Crystal	Symmetry	Functional	Remark	Energy of mixing from LaN and LaP in the Fm-3m structure [meV/atom]
cubic La₄P₃N	Pm3̄m	DFT-LDA	doubtful: it includes the strain energy of another functional's geometry	190.2